Calculations on YZnGa2Al (I-4m2, tetragonal) with r2SCAN yield a N_4d(E_F) of Y in states/(eV·Y atom) of 0.85, a N_3d(E_F) of Zn in states/(eV·Zn atom) of 0.020, a N_4s(E_F) of Ga in states/(eV·Ga atom) of 0.15, a N_4p(E_F) of Ga in states/(eV·Ga atom) of 0.22 and a N_3p(E_F) of Al in states/(eV·Al atom) of 0.16.
Calculations on CaSc3Rh4 (R-3m, rhombohedral) with r2SCAN yield a N_3d(E_F) of Ca in states/(eV·Ca atom) of 0.19, a N_3d(E_F) of Sc in states/(eV·Sc atom) of 0.31 and a N_4d(E_F) of Rh in states/(eV·Rh atom) of 0.15.
Calculations on YSc2Ni9 (R-3m, rhombohedral) with r2SCAN yield a N_4d(E_F) of Y in states/(eV·Y atom) of 0.49, a N_3d(E_F) of Sc in states/(eV·Sc atom) of 0.48 and a N_3d(E_F) of Ni in states/(eV·Ni atom) of 0.76.
With r2SCAN, we obtain for MgRh2Ga5 (Immm, orthorhombic) a N_4d(E_F) of Rh in states/(eV·Rh atom) of 0.48, a N_4s(E_F) of Ga in states/(eV·Ga atom) of 0.067 and a N_4p(E_F) of Ga in states/(eV·Ga atom) of 0.21.
Calculations on antiperovskite Ni3CdN with r2SCAN yield a N_3d(E_F) of Ni in states/(eV·Ni atom) of 0.62, a N_4d(E_F) of Cd in states/(eV·Cd atom) of 0.005 and a N_2p(E_F) of N in states/(eV·N atom) of 0.43.
With r2SCAN, we obtain for Ti5RhZn4 (P4/mmm, tetragonal) a N_3d(E_F) of Ti in states/(eV·Ti atom) of 0.80, a N_4d(E_F) of Rh in states/(eV·Rh atom) of 0.71 and a N_3d(E_F) of Zn in states/(eV·Zn atom) of 0.011.
With r2SCAN, we obtain for Ca5In4Al (P4/mmm, tetragonal) a N_3d(E_F) of Ca in states/(eV·Ca atom) of 0.32, a N_5s(E_F) of In in states/(eV·In atom) of 0.044, a N_5p(E_F) of In in states/(eV·In atom) of 0.47 and a N_3p(E_F) of Al in states/(eV·Al atom) of 0.47.
Calculations on La3MgAl2O9 (P-3m1, trigonal) with r2SCAN yield a N_5d(E_F) of La in states/(eV·La atom) of 0.043, a N_4f(E_F) of La in states/(eV·La atom) of 0.035, a N_3p(E_F) of Al in states/(eV·Al atom) of 0.006 and a N_2p(E_F) of O in states/(eV·O atom) of 0.66.
With r2SCAN, we obtain for Sr2Pt4AuSn3 (P-4m2, tetragonal) a N_4d(E_F) of Sr in states/(eV·Sr atom) of 0.36, a N_5d(E_F) of Pt in states/(eV·Pt atom) of 0.31, a N_5d(E_F) of Au in states/(eV·Au atom) of 0.12, a N_5s(E_F) of Sn in states/(eV·Sn atom) of 0.060 and a N_5p(E_F) of Sn in states/(eV·Sn atom) of 0.53.
Calculations on Ta2NbZn (P21/m, monoclinic) with r2SCAN yield a N_5d(E_F) of Ta in states/(eV·Ta atom) of 0.88, a N_4d(E_F) of Nb in states/(eV·Nb atom) of 1.03 and a N_3d(E_F) of Zn in states/(eV·Zn atom) of 0.023.
Calculations on Ta3Ni2Si (Fd-3m) with r2SCAN yield a N_5d(E_F) of Ta in states/(eV·Ta atom) of 0.84, a N_3d(E_F) of Ni in states/(eV·Ni atom) of 0.57 and a N_3p(E_F) of Si in states/(eV·Si atom) of 0.12.
Calculations on La2InTe (Pmmm, orthorhombic) with r2SCAN+rVV10 yield a N_5d(E_F) of La in states/(eV·La atom) of 0.73, a N_4f(E_F) of La in states/(eV·La atom) of 0.085, a N_5s(E_F) of In in states/(eV·In atom) of 0.010, a N_5p(E_F) of In in states/(eV·In atom) of 0.97, a N_5s(E_F) of Te in states/(eV·Te atom) of 0.002 and a N_5p(E_F) of Te in states/(eV·Te atom) of 0.052.
Calculations on Cs4In3PuBr12 (Im-3m) with r2SCAN+U yield a N_5s(E_F) of In in states/(eV·In atom) of 0.22, a N_5p(E_F) of In in states/(eV·In atom) of 0.047, a N_6d(E_F) of Pu in states/(eV·Pu atom) of 0.026, a N_5f(E_F) of Pu in states/(eV·Pu atom) of 0.18 and a N_4p(E_F) of Br in states/(eV·Br atom) of 0.042.
With r2SCAN, we obtain for KFeTiSe3 (P21/m) a N_3d(E_F) of Fe in states/(eV·Fe atom) of 0.51, a N_3d(E_F) of Ti in states/(eV·Ti atom) of 0.81 and a N_4p(E_F) of Se in states/(eV·Se atom) of 0.056.
With r2SCAN, we obtain for GdOsB2 (Pnma) a N_5d(E_F) of Gd in states/(eV·Gd atom) of 0.26, a N_4f(E_F) of Gd in states/(eV·Gd atom) of 0.052, a N_5d(E_F) of Os in states/(eV·Os atom) of 0.78 and a N_2p(E_F) of B in states/(eV·B atom) of 0.20.
Calculations on Pt4Cu3Sb (I4/mmm, tetragonal) with r2SCAN yield a N_5d(E_F) of Pt in states/(eV·Pt atom) of 0.28, a N_3d(E_F) of Cu in states/(eV·Cu atom) of 0.15, a N_5s(E_F) of Sb in states/(eV·Sb atom) of 0.072 and a N_5p(E_F) of Sb in states/(eV·Sb atom) of 0.27.
Calculations on Sr2Rh3PdAs4 (P-4m2, tetragonal) with r2SCAN yield a N_4d(E_F) of Sr in states/(eV·Sr atom) of 0.34, a N_4d(E_F) of Rh in states/(eV·Rh atom) of 0.79, a N_4d(E_F) of Pd in states/(eV·Pd atom) of 0.45, a N_4s(E_F) of As in states/(eV·As atom) of 0.054 and a N_4p(E_F) of As in states/(eV·As atom) of 0.43.
Calculations on Pd14CuSb (Amm2, orthorhombic) with r2SCAN yield a N_4d(E_F) of Pd in states/(eV·Pd atom) of 1.21, a N_3d(E_F) of Cu in states/(eV·Cu atom) of 0.16, a N_5s(E_F) of Sb in states/(eV·Sb atom) of 0.094 and a N_5p(E_F) of Sb in states/(eV·Sb atom) of 0.24.
With r2SCAN, we obtain for HfPt2Ag (P4/mmm, tetragonal) a N_5d(E_F) of Hf in states/(eV·Hf atom) of 0.33, a N_5d(E_F) of Pt in states/(eV·Pt atom) of 0.11 and a N_4d(E_F) of Ag in states/(eV·Ag atom) of 0.021.
Calculations on Sc2Fe2B2C (C2/m, monoclinic) with r2SCAN yield a N_3d(E_F) of Sc in states/(eV·Sc atom) of 0.44, a N_3d(E_F) of Fe in states/(eV·Fe atom) of 0.67, a N_2p(E_F) of B in states/(eV·B atom) of 0.13 and a N_2p(E_F) of C in states/(eV·C atom) of 0.13.
Calculations on La4Y3ScTe8 (R-3m, rhombohedral) with r2SCAN+rVV10 yield a N_5d(E_F) of La in states/(eV·La atom) of 0.96, a N_4f(E_F) of La in states/(eV·La atom) of 0.24, a N_4d(E_F) of Y in states/(eV·Y atom) of 0.81, a N_3d(E_F) of Sc in states/(eV·Sc atom) of 1.42, a N_5s(E_F) of Te in states/(eV·Te atom) of 0.006 and a N_5p(E_F) of Te in states/(eV·Te atom) of 0.076.
Calculations on V4CrFe (C2/m, monoclinic) with r2SCAN yield a N_3d(E_F) of V in states/(eV·V atom) of 0.52, a N_3d(E_F) of Cr in states/(eV·Cr atom) of 0.37 and a N_3d(E_F) of Fe in states/(eV·Fe atom) of 0.23.
With r2SCAN+rVV10, we obtain for K3Pb2NpSe6 (C2/m, monoclinic) a N_6s(E_F) of Pb in states/(eV·Pb atom) of 0.24, a N_6p(E_F) of Pb in states/(eV·Pb atom) of 0.024, a N_6d(E_F) of Np in states/(eV·Np atom) of 0.075, a N_5f(E_F) of Np in states/(eV·Np atom) of 0.76 and a N_4p(E_F) of Se in states/(eV·Se atom) of 0.37.
With r2SCAN, we obtain for Nb3Mo3SnSi (R3) a N_4d(E_F) of Nb in states/(eV·Nb atom) of 0.38, a N_4d(E_F) of Mo in states/(eV·Mo atom) of 0.53, a N_5s(E_F) of Sn in states/(eV·Sn atom) of 0.011, a N_5p(E_F) of Sn in states/(eV·Sn atom) of 0.064 and a N_3p(E_F) of Si in states/(eV·Si atom) of 0.085.
With r2SCAN, we obtain for MgAg3Ga (P21/c) a N_4d(E_F) of Ag in states/(eV·Ag atom) of 0.043, a N_4s(E_F) of Ga in states/(eV·Ga atom) of 0.089 and a N_4p(E_F) of Ga in states/(eV·Ga atom) of 0.47.
With r2SCAN, we obtain for BaMgRhSi (P4/nmm, tetragonal) a N_5d(E_F) of Ba in states/(eV·Ba atom) of 0.53, a N_4d(E_F) of Rh in states/(eV·Rh atom) of 0.15 and a N_3p(E_F) of Si in states/(eV·Si atom) of 0.17.
Calculations on Hf2FeCoIr2Al2 (P-4m2) with r2SCAN yield a N_5d(E_F) of Hf in states/(eV·Hf atom) of 0.12, a N_3d(E_F) of Fe in states/(eV·Fe atom) of 0.10, a N_3d(E_F) of Co in states/(eV·Co atom) of 0.18, a N_5d(E_F) of Ir in states/(eV·Ir atom) of 0.10 and a N_3p(E_F) of Al in states/(eV·Al atom) of 0.099.
With r2SCAN, we obtain for La4Ir2Pt (I-42d) a N_5d(E_F) of La in states/(eV·La atom) of 0.18, a N_4f(E_F) of La in states/(eV·La atom) of 0.023, a N_5d(E_F) of Ir in states/(eV·Ir atom) of 0.052 and a N_5d(E_F) of Pt in states/(eV·Pt atom) of 0.032.
With r2SCAN, we obtain for Mo3Cr2MnB4 (Amm2, orthorhombic) a N_4d(E_F) of Mo in states/(eV·Mo atom) of 0.45, a N_3d(E_F) of Cr in states/(eV·Cr atom) of 1.01, a N_3d(E_F) of Mn in states/(eV·Mn atom) of 0.61 and a N_2p(E_F) of B in states/(eV·B atom) of 0.086.
With r2SCAN, we obtain for Sc3MgFe (Pmma, orthorhombic) a N_3d(E_F) of Sc in states/(eV·Sc atom) of 0.80 and a N_3d(E_F) of Fe in states/(eV·Fe atom) of 0.53.
With r2SCAN+U, we obtain for MgNiCoO4 (Imma, orthorhombic) a N_3d(E_F) of Ni in states/(eV·Ni atom) of 0.16, a N_3d(E_F) of Co in states/(eV·Co atom) of 0.029 and a N_2p(E_F) of O in states/(eV·O atom) of 0.071.
With r2SCAN, we obtain for HfNi7 (Fm-3m, cubic) a N_5d(E_F) of Hf in states/(eV·Hf atom) of 0.21 and a N_3d(E_F) of Ni in states/(eV·Ni atom) of 0.95.